First-principles data

## hydroxylated (-111) surface of monoclinic HfO2 (2.3 terminal OH/nm², 2.3 bridging OH/nm², 2.3 H2O/nm²), C atom (in C4H13N2Si; bonded to 3 H and N; one of 4 alike) of the adsorbed product of the step O-H* + SiH(NMe2)3 → O-SiH(NMe2)2* + HNMe2, coverage 0.76 × 10¹⁴ cm⁻²
r2SCAN ΔSCF on r2SCAN+rVV10 geometries results
remark: not checked against measurements; the product may have lower forms
C 1s core-level shift relative to C bonded to 3 H and N in gas-phase SiH(NMe2)3: -0.85 eV
initial-state contribution to ΔE_B(C 1s), referenced to the C site with one N and 3 H neighbors in HSi[N(CH3)2]3(g): 0.33 eV
final-state effect in the C 1s core-level binding energy shift with respect to C coordinated to 3 H and N in gas-phase 3DMAS: -1.18 eV

## amorphous gallium-zinc oxide (5:1 Ga:Zn), O atom (neighbours Ga at 1.88 Å (which has 4 O), Ga at 1.90 Å (5 O), Ga at 1.91 Å (4 O); 2.16 Å from the defect) at an O vacancy (charge +2; the missing O was bonded to 2 Ga and 1 Zn; nearest metals Ga at 2.1 Å, Ga at 2.5 Å, Zn at 2.6 Å, Ga at 2.9 Å and Ga at 3.3 Å)
LAK on r2SCAN geometries results
remark: such values missed their lab check; a learned potential made the glass; includes a lasting rearrangement of the glass
¹⁷O quadrupole coupling constant (C_Q): 6.11 MHz
EFG tensor asymmetry: 0.18

## intermediate local minimum on the PES of the gas-phase insertion SiHCl3 + GeH2 → GeH3SiCl3, singlet, not on the pathway, new bonds present alongside those to be cleaved
ωB97X-D3(BJ) results
ΔS(298 K, 1 bar) relative to separated reactants: -166.7 J/(mol K)
length of the additional Si-H bond between the two reactants: 1.88 Å
Mayer bond order of the additional Si–H bond between the two reactants: 0.29
total Hirshfeld charge of the reactant 1 fragment: -0.14 e

## β-Si3N4(0001) with 6.0 OH and 6.0 NH per nm², Al atom (bonded to 2 C and Cl, and to O of the surface) of intact adsorbed AlMe2Cl, coverage 0.67 per nm²
r2SCAN ΔSCF on r2SCAN+rVV10 geometries results
remark: not checked against measurements; the surface is metastable, as it has a lower form; a bond of the surface opens
Al 2p3/2 binding energy shift relative to Al bonded to 2 C and Cl in gas-phase AlMe2Cl: -2.42 eV
ground-state (initial-state) contribution to the Al 2p3/2 CLS relative to Al bonded to 2 C and Cl in gas-phase AlMe2Cl: -1.31 eV
screening contribution to the Al 2p3/2 CLS relative to gas-phase DMACl (Al bonded to 2 C and Cl): -1.11 eV

## gas-phase ion-pair formation e⁻ + Hf(allyl)(NMe2)3 → Hf(NMe2)3⁺ + allyl⁻ + e⁻
B2GP-PLYP-D3(BJ)//ωB97X-D3(BJ) results
remark: not checked against measurements
thermodynamic threshold (T = 0 K): 7.76 eV

## Ca and Si co-doped wurtzite GaN (16.7% and 16.7% of cation sites, respectively), (0001) film, biaxial strain ε = 0%, one Ga32Ca8Si8N48 quasirandom cell, lowest-lying unconstrained +P to −P path found, 48 f.u.
r2SCAN+rVV10 results
remark: not checked against measurements
polarization reversal barrier: 88.6 meV per formula unit

## Mo((CH3)3CN)2(N(CH3)2)2 adsorbed on Si-terminated tetragonal MoSi2(112) precovered with 2.4 N(CH3)2 per nm², 1.65 nm² cell
rev-vdW-DF2 results
remark: this method missed its lab check on clean surfaces
chemisorption or physisorption energy (negative if bound): -2.18 eV

## elementary step (CH3)2NNH2* ⟶ CH3N(CH2)NH2* + H* on a Ru(0001) surface precovered with 2,3-dimethylbutadiene at 1.3 nm⁻², 1.59 nm² cell, dmbd: 2,3-dimethylbutadiene
harmonic transition-state theory on rev-vdW-DF2 results
remark: this method missed its lab check on clean surfaces' barriers; any barrier to entering the layer is left out; may be too fast, as any rise to the separated fragments isn't counted
log10 of the unblocked reaction probability per gas-surface encounter at 300 °C (no blocking by the layer): 0.0

## β-Ga2O3 (C2/m), Pb on Ga's site, on the Ga site with 6 O neighbours at a mean 2.00 Å, net spin 0 μB at charge +1 and 1 μB at charge 0
DD-r2SCAN results
remark: one charge is never the lowest (negative U); such values missed their lab check
optical ionization energy (vertical) for electron detrapping from charge 0: 2.75 eV

## amorphous In-Zn oxide (In:Zn = 1:1), In atom (bonded to 6 O; 2.66 Å from the defect) at interstitial H (charge +1; as a hydroxyl; nearest metals In at 2.6 Å, Zn at 2.6 Å, In at 2.6 Å, In at 2.7 Å and In at 3.2 Å)
LAK on r2SCAN geometries results
remark: such values missed their lab check, which had only other elements; a learned potential made the glass
¹¹⁵In nuclear quadrupole coupling constant (C_Q): -156 MHz

## amorphous SiO2 with 4.1 OH per nm², C atom (in C4H10AlO; bonded to 3 H and Al) of the adsorbed product of the step O-H* + AlMe2(OiPr) → O-AlMe(OiPr)* + CH4, coverage 0.69 per nm²
PBEsol ΔSCF on r2SCAN+rVV10 geometries results
remark: not checked against measurements; one small patch, and a learned potential made the glass; the surface is metastable, as it has a lower form; the product may have lower forms
C 1s core-electron binding energy shift (ΔCEBE) relative to C attached to 3 H and Al in an isolated (CH3)2AlOCH(CH3)2 molecule: -0.47 eV

## amorphous InGaZnO_x (In/Ga/Zn molar ratio 4/2/3), O atom (bonded to 1 In, 1 Ga and 1 Zn; to 2 In, 1 Ga and 1 Zn without the defect; 3.54 Å from the defect) at an O vacancy with one H 2.8 Å away (charge -1; as H on metal; the missing O was bonded to 3 In; the metals nearest to the vacant site are In at 1.9 Å, In at 2.0 Å, In at 2.5 Å, In at 3.1 Å and In at 3.2 Å)
HSE06 on r2SCAN geometries results
remark: such values missed their lab check; a learned potential made the glass; metals trap two of the electrons, and in HSE06 such forms are almost never as stable as charge +1
¹⁷O quadrupole coupling constant (C_Q): 3.04 MHz

## A-type La2O3, interstitial tantalum atom (Ta_{i})
r2SCAN with HSE06 band edges results
remark: a lower state may be missing
lower end of the stable charge-state range: -1 e

## an O vacancy with added 2 H near the interface of monoclinic HfO2(001) on amorphous SiO2, 5.9 Å into the monoclinic HfO2 from interface 1
TASK results
remark: one site in one model; a metastable level in HSE06; its depth differs with its charge; the same calculation in HSE06 missed its lab check
+2/+1 transition energy with respect to the valence-band top of monoclinic HfO2: 4.91 eV
+1/0 transition energy with respect to the valence-band top of monoclinic HfO2: 2.25 eV
0/-1 transition energy with respect to the valence-band top of monoclinic HfO2: 5.19 eV
-1/-2 transition energy with respect to the valence-band top of monoclinic HfO2: 4.74 eV
-2/-3 transition energy with respect to the valence-band top of monoclinic HfO2: 5.33 eV

## clean (100) surface of germanium with p(2×2) ordering of buckled dimers, C atom (in CH3; bonded to 3 H, and to Ge of the surface) of the adsorbed product of the step InMe3 → InMe2* + Me*, coverage 0.78 × 10¹⁴ cm⁻²
r2SCAN+rVV10 results
remark: the product may have lower forms
bonded C–H distance: 1.09 Å
distance from adsorbate C to the bonded surface Ge atom: 1.97 Å
height above the topmost non-hydrogen atom of the adsorbate-free surface: 1.4 Å

## cubic Sc2O3, magnesium-for-scandium substitution adjacent to a nitrogen-for-oxygen substitution (Mg_{Sc}–N_{O}), net charge 0, at the Sc lattice position having 6 O atoms 2.08 to 2.16 Å away
r2SCAN meta-GGA results
remark: such values missed their lab check
O 1s binding energy shift from the defect-free crystal in the initial-state approximation, for one atom 2.2 Å from the defect centre (lower value of 2 site types at this distance): -0.24 eV
initial-state O 1s core-level shift (CLS, binding-energy scale) from pristine bulk for one atom in the shell 2.2 Å from the defect center, higher in value of the shell's 2 site classes: -0.17 eV
initial-state O 1s BE shift vs. pristine bulk (one atom, 2.3 Å from defect center): -0.22 eV
O 1s binding energy shift from the defect-free crystal in the initial-state approximation, for one atom 3.0 Å from the defect centre (lower value of 2 site types at this distance): -0.33 eV
initial-state O 1s core-level shift (CLS, binding-energy scale) from pristine bulk for one atom in the shell 3.0 Å from the defect center, higher in value of the shell's 2 site classes: 1.77 eV
initial-state O 1s BE shift vs. pristine bulk (one atom, 3.2 Å from defect center): -0.10 eV

## amorphous InGaZnO_x (In/Ga/Zn molar ratio 2/1/1), metal with a share of the trapped electrons at an O vacancy (charge 0)
r2SCAN meta-GGA results
remark: such values missed their lab check, which had only other elements; a learned potential made the glass; some sites may ionize in a larger cell; some sites include a lasting rearrangement of the glass
unsigned ¹¹⁵In QCC (C_Q), avg. of 35 In sites: 237 MHz
magnitude of the ¹¹⁵In NQCC C_Q, lowest of 35 In-occupied sites: 129 MHz
upper end of the range of ¹¹⁵In C_Q magnitudes at 35 indium sites: 405 MHz
1σ width of the distribution of indium-115 quadrupolar coupling (C_Q) magnitudes over 35 In sites: 76 MHz
mean abs(C_Q) of ¹¹⁵In bonded to 4 O (20 sites): 237 MHz

## hydroxylated α-Al2O3(0001), with 15.3 bridging OH per nm², C atom (in a molecule with no bond to the surface; bonded to 3 H and C; one of 2 alike) of intact adsorbed SiMe3(NEt2), coverage 0.73 per nm²
PBEsol ΔSCF on r2SCAN+rVV10 geometries results
remark: its lab check passed, but had no case like this
C 1s binding energy (referenced to the vacuum level of the adsorbate-free surface, calibrated to one measured line): 289.60 eV

## gaseous Sc(OAc)3, name: tris(acetato)scandium
binary-encounter-Bethe (BEB) theory on Hartree-Fock orbitals with an ωB97M-V threshold results
remark: not checked against measurements
k_iz (Maxwellian, T_e = 2 eV): 2.2e-16 m³/s
k_iz (Maxwellian, T_e = 3 eV): 2.3e-15 m³/s
k_iz (Maxwellian, T_e = 5 eV): 1.9e-14 m³/s
k_iz (Maxwellian, T_e = 10 eV): 1.2e-13 m³/s

## gaseous CoMe(CO)4, name: tetracarbonyl(methyl)cobalt
binary-encounter-Bethe (BEB) theory on G0W0 levels//ωB97X-D3(BJ) results
remark: not checked against measurements
electron-impact TICS at 10 eV: 0.228 Å²
electron-impact TICS at 12 eV: 0.800 Å²
electron-impact TICS at 15 eV: 1.76 Å²
electron-impact TICS at 20 eV: 4.85 Å²
electron-impact TICS at 30 eV: 10.6 Å²
electron-impact TICS at 50 eV: 16.2 Å²

## amorphous In-Ga oxide (In:Ga = 1:2), O atom (neighbours Ga at 1.89 Å (which has 5 O), In at 2.11 Å (5 O), In at 2.14 Å (5 O), In at 2.36 Å (6 O)), defect-free, quenched sample 4, 1 eV broadening, energy scale calibrated to ZnO's measured peak
r2SCAN with half a core hole results
remark: not checked against measurements; a learned potential made the glass
O K-edge absorption cross section at the 1st of 5 peaks: 0.89 Mb
maximum cross-section σ_max of O K-edge absorption peak 2 of 5: 0.88 Mb
O K-edge absorption cross section at the 3rd of 5 peaks: 0.65 Mb
σ_abs at the 4th of 5 O K-edge maxima: 0.98 Mb
σ_abs at the 5th of 5 O K-edge maxima: 0.53 Mb

## cubic perovskite SrTiO3, interstitial manganese atom (Mn_{i})
r2SCAN meta-GGA results
manganese Bader net charge at a total defect charge of +4: 1.77 e
manganese Bader net charge at a total defect charge of +3: 1.61 e
manganese Bader net charge at a total defect charge of +2: 1.23 e

## Al/Ru-terminated RuAl(110) with adsorbed CH2NH
RPBE//rev-vdW-DF2 results
remark: the same calculation in rev-vdW-DF2 missed its lab check
chemisorption or physisorption energy (negative if bound): -1.04 eV
ΔE_f (vs. CH4(g), NH3(g), H2(g)): 1.41 eV

## bare Rh(111), ordered monolayer of the carboxylic acid C8H8O2 (R-COOH → RCOO* + ½ H2, R = benzyl), 4.02 molecules per nm², 2 per cell
rev-vdW-DF2 results
remark: this kind of calculation missed its lab check; such tilts were far too large
average chain tilt angle with respect to the surface normal: 66.5 deg

## a single Y adatom on Ti(0001)
transition-state theory on PBEsol results
remark: the same calculation in r2SCAN+rVV10 missed its lab check on barriers; the program warned about an electronic state; only a scale, as the barrier is under 3 kT
k_hop per path along the easiest direction (T = 25 °C): 6.1e+10 s⁻¹
k_hop per path along the easiest direction (T = 100 °C): 1.1e+11 s⁻¹
k_hop per path along the easiest direction (T = 250 °C): 2e+11 s⁻¹
k_hop per path along the easiest direction (T = 400 °C): 2.9e+11 s⁻¹

## GaN, indium-for-gallium substitution adjacent to a magnesium-for-gallium substitution (In_{Ga}–Mg_{Ga}), charge -1, atom: In with 4 N at 2.08 to 2.13 Å, part of the defect
r2SCAN meta-GGA results
ground-state q_Bader(In): 1.53 e

## O vacancy near the SiO2 interface on the polar faces of 4H-SiC (model 4), 5.1 Å into the amorphous SiO2 from interface 1, the Si face, (0001), of 4H-SiC against SiO2, total charge 0, reaction: Si-Si + a free H atom → Si• + H-Si, or a bridge of H
HISS results
remark: one path at one site in one model; not checked against measurements
E_initial (ref. neutral site + isolated H atom): 0.06 eV
saddle-point energy relative to the neutral site and a free H atom: 0.12 eV
final-state energy relative to the neutral site and a free H atom: -2.41 eV

## amorphous AlN network, reaction Al-N + H2S → Al-SH + H-N of one molecule with one Al-N bond, one typical reaction site, bond length 1.97 Å, first shell of the attacked Al: 4 N, of the leaving N: 4 Al at 89°, 107° and 112° to the bond
PBE0-D3(BJ) on r2SCAN+rVV10 geometries results
remark: a learned potential made the glass; the molecule falls apart with no barrier
calculated E_g(Γ) of the product cell: 3.36 eV

## diamond cubic Si (Fd-3m), Au on Si's site next to S on Si's site, charge +1, spin 1, about C3v symmetry
HSE06 hybrid DFT results
remark: the ground state is unsure
total gold spin population: 0.38 electrons
total sulfur spin population: 0.02 electrons
total silicon spin population: 1.60 electrons

## gas-phase reaction MoH2Cp2 + Si(OCH3)(OSiH3)3 → MoH2(CH3O)Cp + Si(OSiH3)3(cyclo[CHCHCHCHCH]), second reactant: a molecular model of a methoxy group; surface modeled: silica
transition-state theory with Eckart tunneling on r2SCAN-D4//ωB97X-D3(BJ) results
remark: not checked against measurements
log10(k_∞/cm³ molecule⁻¹ s⁻¹) at 100 °C: -45.8
log10(k_∞/cm³ molecule⁻¹ s⁻¹) at 200 °C: -39.9
log10(k_∞/cm³ molecule⁻¹ s⁻¹) at 300 °C: -36.0
log10(k_∞/cm³ molecule⁻¹ s⁻¹) at 400 °C: -33.2

## H-decorated P_Ge near the (001) Ge–GeO2 interface, 3.6 Å from interface 1 on the Ge side
TASK results
remark: one site in one model; one charge is only metastable; the passivant doesn't stay bonded at the defect; the same calculation in HSE06 missed its lab check
(0/-1) charge transition level above the Ge VBM: 0.86 eV
(0/-2) charge transition level above the Ge VBM: 0.74 eV

## clean (110) facet of In0.5Ga0.5As, etch step *In + *AsH2 + HF(g) → *In-F + AsH3(g) (HF turning AsH2 into AsH3, with its F going to In; once the site has reacted with 2 HF), lateral cell size: 1.46 nm²
HSE06-D3(BJ)//r2SCAN+rVV10 results
remark: not checked against measurements; a higher saddle may lie on the way; the alloy is an ordered stand-in; the barrier may be largely the molecule's release from another site; the saddle covers only a later part of the step
ΔE‡ relative to the adsorbed reactants: 0.44 eV
ΔE‡ measured from the separated reactants: -0.04 eV
overall barrier height (greatest energy of any state above any preceding one, desorption steps included): 1.13 eV